DFT results

trigonal BaCa₂MgSi₂O₈ (space group P3̄) by DFT (r2SCAN) -> κL along a at room temperature (BTE, r2SCAN) 3.20 W/(m K), κ_lat,b (300 K, BTE, r2SCAN) 3.20 W/(m K), phonon thermal conductivity along the c axis at room temperature from r2SCAN Boltzmann transport calculations 3.80 W/(m K), thermal-conductivity-weighted median phonon mean free path at room temperature from r2SCAN BTE calculations 12.9 nm, isotope-pure κph at room temperature, averaged over directions (BTE, r2SCAN) 3.43 W/(m K), four-phonon scattering fraction for heat-carrying modes at room temperature from the Boltzmann transport equation with r2SCAN 12.6 %
tetragonal AgCuZnSiTe₄ (space group I4̄) by DFT (r2SCAN) -> κL along a at room temperature (BTE, r2SCAN) 3.01 W/(m K), κ_lat,b (300 K, BTE, r2SCAN) 3.01 W/(m K), phonon thermal conductivity along the c axis at room temperature from r2SCAN Boltzmann transport calculations 2.46 W/(m K), thermal-conductivity-weighted median phonon mean free path at room temperature from r2SCAN BTE calculations 79.9 nm, isotope-pure κph at room temperature, averaged over directions (BTE, r2SCAN) 2.87 W/(m K), four-phonon scattering fraction for heat-carrying modes at room temperature from the Boltzmann transport equation with r2SCAN 16.0 %
LiNbO3-type magnesium titanium trioxide by DFT (r2SCAN) -> κL along a at room temperature (BTE, r2SCAN) 12.72 W/(m K), κ_lat,b (300 K, BTE, r2SCAN) 12.72 W/(m K), phonon thermal conductivity along the c axis at room temperature from r2SCAN Boltzmann transport calculations 12.17 W/(m K), thermal-conductivity-weighted median phonon mean free path at room temperature from r2SCAN BTE calculations 31.1 nm, isotope-pure κph at room temperature, averaged over directions (BTE, r2SCAN) 12.70 W/(m K), four-phonon scattering fraction for heat-carrying modes at room temperature from the Boltzmann transport equation with r2SCAN 4.0 % [observed: MgTiO3 (R-3): thermal conductivity 6.7 W/(m K) (ceramic, 298 K, 1.7% porosity)]
phenacite-type trigermanium tetranitride by DFT (r2SCAN) -> κL along a at room temperature (BTE, r2SCAN) 38.96 W/(m K), κ_lat,b (300 K, BTE, r2SCAN) 38.96 W/(m K), phonon thermal conductivity along the c axis at room temperature from r2SCAN Boltzmann transport calculations 104.31 W/(m K), thermal-conductivity-weighted median phonon mean free path at room temperature from r2SCAN BTE calculations 92.0 nm, isotope-pure κph at room temperature, averaged over directions (BTE, r2SCAN) 70.32 W/(m K), four-phonon scattering fraction for heat-carrying modes at room temperature from the Boltzmann transport equation with r2SCAN 6.0 %
orthorhombic Ba₅In₂Sb₆ (space group Pbam) by r2SCAN+rVV10 -> κL along a at room temperature (BTE, r2SCAN) 1.18 W/(m K), κ_lat,b (300 K, BTE, r2SCAN) 0.88 W/(m K), phonon thermal conductivity along the c axis at room temperature from r2SCAN Boltzmann transport calculations 1.60 W/(m K), thermal-conductivity-weighted median phonon mean free path at room temperature from r2SCAN BTE calculations 26.5 nm, isotope-pure κph at room temperature, averaged over directions (BTE, r2SCAN) 1.22 W/(m K), four-phonon scattering fraction for heat-carrying modes at room temperature from the Boltzmann transport equation with r2SCAN 5.5 %
orthorhombic Cs₂Mg₃Te₄ (space group Ibam) by r2SCAN+rVV10 -> κL along a at room temperature (BTE, r2SCAN) 0.91 W/(m K), κ_lat,b (300 K, BTE, r2SCAN) 0.84 W/(m K), phonon thermal conductivity along the c axis at room temperature from r2SCAN Boltzmann transport calculations 0.64 W/(m K), thermal-conductivity-weighted median phonon mean free path at room temperature from r2SCAN BTE calculations 11.6 nm, isotope-pure κph at room temperature, averaged over directions (BTE, r2SCAN) 0.81 W/(m K), four-phonon scattering fraction for heat-carrying modes at room temperature from the Boltzmann transport equation with r2SCAN 15.7 %
CaGeO3 (space group P-1) by DFT (r2SCAN) -> κL along a at room temperature (BTE, r2SCAN) 1.98 W/(m K), κ_lat,b (300 K, BTE, r2SCAN) 2.12 W/(m K), phonon thermal conductivity along the c axis at room temperature from r2SCAN Boltzmann transport calculations 2.20 W/(m K), thermal-conductivity-weighted median phonon mean free path at room temperature from r2SCAN BTE calculations 18.8 nm, isotope-pure κph at room temperature, averaged over directions (BTE, r2SCAN) 2.17 W/(m K), four-phonon scattering fraction for heat-carrying modes at room temperature from the Boltzmann transport equation with r2SCAN 11.9 %
HgZnTe2 (space group I-42d) by r2SCAN+rVV10 -> κL along a at room temperature (BTE, r2SCAN) 1.05 W/(m K), κ_lat,b (300 K, BTE, r2SCAN) 1.05 W/(m K), phonon thermal conductivity along the c axis at room temperature from r2SCAN Boltzmann transport calculations 1.12 W/(m K), thermal-conductivity-weighted median phonon mean free path at room temperature from r2SCAN BTE calculations 41.3 nm, isotope-pure κph at room temperature, averaged over directions (BTE, r2SCAN) 1.08 W/(m K), four-phonon scattering fraction for heat-carrying modes at room temperature from the Boltzmann transport equation with r2SCAN 32.4 %
orthorhombic Na₃AlAs₂ (space group Ibam) by DFT (r2SCAN) -> κL along a at room temperature (BTE, r2SCAN) 1.16 W/(m K), κ_lat,b (300 K, BTE, r2SCAN) 1.22 W/(m K), phonon thermal conductivity along the c axis at room temperature from r2SCAN Boltzmann transport calculations 1.65 W/(m K), thermal-conductivity-weighted median phonon mean free path at room temperature from r2SCAN BTE calculations 5.8 nm, isotope-pure κph at room temperature, averaged over directions (BTE, r2SCAN) 1.34 W/(m K), four-phonon scattering fraction for heat-carrying modes at room temperature from the Boltzmann transport equation with r2SCAN 16.0 %
AlSiAs (space group R3m) by DFT (r2SCAN) -> κL along a at room temperature (BTE, r2SCAN) 69.49 W/(m K), κ_lat,b (300 K, BTE, r2SCAN) 69.49 W/(m K), phonon thermal conductivity along the c axis at room temperature from r2SCAN Boltzmann transport calculations 42.70 W/(m K), thermal-conductivity-weighted median phonon mean free path at room temperature from r2SCAN BTE calculations 321.4 nm, isotope-pure κph at room temperature, averaged over directions (BTE, r2SCAN) 61.14 W/(m K), four-phonon scattering fraction for heat-carrying modes at room temperature from the Boltzmann transport equation with r2SCAN 10.2 %
tetragonal TaVO₄ (space group I4₁md) by DFT (r2SCAN) (remark: without scattering by spins) -> κL along a at room temperature (BTE, r2SCAN) 11.12 W/(m K), κ_lat,b (300 K, BTE, r2SCAN) 11.12 W/(m K), phonon thermal conductivity along the c axis at room temperature from r2SCAN Boltzmann transport calculations 10.62 W/(m K), isotope-pure κph at room temperature, averaged over directions (BTE, r2SCAN) 10.96 W/(m K), lattice thermal conductivity along the most conductive direction at room temperature (BTE, r2SCAN) 11.12 W/(m K)
monoclinic trisodium niobate (Na₃NbO₄) (space group C2/m) by DFT (r2SCAN) -> κL along a at room temperature (BTE, r2SCAN) 2.21 W/(m K), κ_lat,b (300 K, BTE, r2SCAN) 1.70 W/(m K), phonon thermal conductivity along the c axis at room temperature from r2SCAN Boltzmann transport calculations 2.23 W/(m K), thermal-conductivity-weighted median phonon mean free path at room temperature from r2SCAN BTE calculations 15.4 nm, isotope-pure κph at room temperature, averaged over directions (BTE, r2SCAN) 2.03 W/(m K), four-phonon scattering fraction for heat-carrying modes at room temperature from the Boltzmann transport equation with r2SCAN 16.4 %
orthorhombic MgAlH₅ (space group C222₁) by r2SCAN+rVV10 -> κL along a at room temperature (BTE, r2SCAN) 14.67 W/(m K), κ_lat,b (300 K, BTE, r2SCAN) 14.30 W/(m K), phonon thermal conductivity along the c axis at room temperature from r2SCAN Boltzmann transport calculations 22.21 W/(m K), thermal-conductivity-weighted median phonon mean free path at room temperature from r2SCAN BTE calculations 65.9 nm, isotope-pure κph at room temperature, averaged over directions (BTE, r2SCAN) 17.98 W/(m K), four-phonon scattering fraction for heat-carrying modes at room temperature from the Boltzmann transport equation with r2SCAN 5.2 %
tetragonal Ga₂GeTe (space group I4̄2d) by r2SCAN+rVV10 -> κL along a at room temperature (BTE, r2SCAN) 11.06 W/(m K), κ_lat,b (300 K, BTE, r2SCAN) 11.06 W/(m K), phonon thermal conductivity along the c axis at room temperature from r2SCAN Boltzmann transport calculations 9.57 W/(m K), thermal-conductivity-weighted median phonon mean free path at room temperature from r2SCAN BTE calculations 91.4 nm, isotope-pure κph at room temperature, averaged over directions (BTE, r2SCAN) 10.89 W/(m K), four-phonon scattering fraction for heat-carrying modes at room temperature from the Boltzmann transport equation with r2SCAN 10.9 %
monoclinic Sc₄SeS₅ (space group C2/m) by DFT (r2SCAN) -> κL along a at room temperature (BTE, r2SCAN) 4.66 W/(m K), κ_lat,b (300 K, BTE, r2SCAN) 8.29 W/(m K), phonon thermal conductivity along the c axis at room temperature from r2SCAN Boltzmann transport calculations 2.99 W/(m K), thermal-conductivity-weighted median phonon mean free path at room temperature from r2SCAN BTE calculations 26.6 nm, isotope-pure κph at room temperature, averaged over directions (BTE, r2SCAN) 5.27 W/(m K), four-phonon scattering fraction for heat-carrying modes at room temperature from the Boltzmann transport equation with r2SCAN 6.0 %
tetragonal Y₂SnTe (space group P4/mmm) by r2SCAN+rVV10 (remark: without scattering by electrons; metallic, and in good metals electrons carry most of the heat; the lattice part leaves out scattering by electrons, so may be too high) -> κL along a at room temperature (BTE, r2SCAN) 26.78 W/(m K), κ_lat,b (300 K, BTE, r2SCAN) 26.78 W/(m K), phonon thermal conductivity along the c axis at room temperature from r2SCAN Boltzmann transport calculations 28.51 W/(m K), isotope-pure κph at room temperature, averaged over directions (BTE, r2SCAN) 28.97 W/(m K), lattice thermal conductivity along the most conductive direction at room temperature (BTE, r2SCAN) 28.51 W/(m K)
cubic Ag₃ZrTe₄ (space group P4̄3m) by DFT (r2SCAN) (remark: without scattering by electrons; metallic, and in good metals electrons carry most of the heat; the lattice part leaves out scattering by electrons, so may be too high) -> κL along a at room temperature (BTE, r2SCAN) 1.15 W/(m K), κ_lat,b (300 K, BTE, r2SCAN) 1.15 W/(m K), phonon thermal conductivity along the c axis at room temperature from r2SCAN Boltzmann transport calculations 1.15 W/(m K), isotope-pure κph at room temperature, averaged over directions (BTE, r2SCAN) 1.16 W/(m K), highest directional κL at room temperature (r2SCAN) 1.15 W/(m K)
rhombohedral Ba₂Zr₇O₁₆ (space group R3̄) by DFT (r2SCAN) -> κL along a at room temperature (BTE, r2SCAN) 4.46 W/(m K), κ_lat,b (300 K, BTE, r2SCAN) 4.46 W/(m K), phonon thermal conductivity along the c axis at room temperature from r2SCAN Boltzmann transport calculations 5.93 W/(m K), thermal-conductivity-weighted median phonon mean free path at room temperature from r2SCAN BTE calculations 35.8 nm, isotope-pure κph at room temperature, averaged over directions (BTE, r2SCAN) 4.97 W/(m K), four-phonon scattering fraction for heat-carrying modes at room temperature from the Boltzmann transport equation with r2SCAN 4.0 %
Al2(SeO4)3 (space group R-3) by DFT (r2SCAN) -> κL along a at room temperature (BTE, r2SCAN) 2.53 W/(m K), κ_lat,b (300 K, BTE, r2SCAN) 2.53 W/(m K), phonon thermal conductivity along the c axis at room temperature from r2SCAN Boltzmann transport calculations 2.06 W/(m K), thermal-conductivity-weighted median phonon mean free path at room temperature from r2SCAN BTE calculations 24.8 nm, isotope-pure κph at room temperature, averaged over directions (BTE, r2SCAN) 2.38 W/(m K), four-phonon scattering fraction for heat-carrying modes at room temperature from the Boltzmann transport equation with r2SCAN 20.0 %
monoclinic NdYI₃ (space group C2/m) by r2SCAN+rVV10 -> κL along a at room temperature (BTE, r2SCAN) 0.69 W/(m K), κ_lat,b (300 K, BTE, r2SCAN) 3.19 W/(m K), phonon thermal conductivity along the c axis at room temperature from r2SCAN Boltzmann transport calculations 1.06 W/(m K), thermal-conductivity-weighted median phonon mean free path at room temperature from r2SCAN BTE calculations 20.8 nm, isotope-pure κph at room temperature, averaged over directions (BTE, r2SCAN) 1.87 W/(m K), four-phonon scattering fraction for heat-carrying modes at room temperature from the Boltzmann transport equation with r2SCAN 5.7 %
orthorhombic Rb₂NiP₂ (space group Cmcm) by r2SCAN+rVV10 -> κL along a at room temperature (BTE, r2SCAN) 1.17 W/(m K), κ_lat,b (300 K, BTE, r2SCAN) 0.95 W/(m K), phonon thermal conductivity along the c axis at room temperature from r2SCAN Boltzmann transport calculations 1.84 W/(m K), thermal-conductivity-weighted median phonon mean free path at room temperature from r2SCAN BTE calculations 12.1 nm, isotope-pure κph at room temperature, averaged over directions (BTE, r2SCAN) 1.33 W/(m K), four-phonon scattering fraction for heat-carrying modes at room temperature from the Boltzmann transport equation with r2SCAN 13.0 %
Cu2InS3 (space group Fdd2) by r2SCAN+rVV10 (remark: without scattering by electrons; metallic, and in good metals electrons carry most of the heat; the lattice part leaves out scattering by electrons, so may be too high) -> κL along a at room temperature (BTE, r2SCAN) 10.78 W/(m K), κ_lat,b (300 K, BTE, r2SCAN) 9.04 W/(m K), phonon thermal conductivity along the c axis at room temperature from r2SCAN Boltzmann transport calculations 10.85 W/(m K), isotope-pure κph at room temperature, averaged over directions (BTE, r2SCAN) 10.30 W/(m K), lattice thermal conductivity along the most conductive direction at room temperature (BTE, r2SCAN) 10.85 W/(m K)
trigonal CaPtTeO₆ (space group P312) by DFT (r2SCAN) -> κL along a at room temperature (BTE, r2SCAN) 19.40 W/(m K), κ_lat,b (300 K, BTE, r2SCAN) 19.40 W/(m K), phonon thermal conductivity along the c axis at room temperature from r2SCAN Boltzmann transport calculations 5.54 W/(m K), thermal-conductivity-weighted median phonon mean free path at room temperature from r2SCAN BTE calculations 47.1 nm, isotope-pure κph at room temperature, averaged over directions (BTE, r2SCAN) 15.04 W/(m K), four-phonon scattering fraction for heat-carrying modes at room temperature from the Boltzmann transport equation with r2SCAN 3.7 %
trigonal PbGeTeO₆ (space group P312) by DFT (r2SCAN) -> κL along a at room temperature (BTE, r2SCAN) 6.80 W/(m K), κ_lat,b (300 K, BTE, r2SCAN) 6.80 W/(m K), phonon thermal conductivity along the c axis at room temperature from r2SCAN Boltzmann transport calculations 2.40 W/(m K), thermal-conductivity-weighted median phonon mean free path at room temperature from r2SCAN BTE calculations 11.2 nm, isotope-pure κph at room temperature, averaged over directions (BTE, r2SCAN) 5.42 W/(m K), four-phonon scattering fraction for heat-carrying modes at room temperature from the Boltzmann transport equation with r2SCAN 11.2 %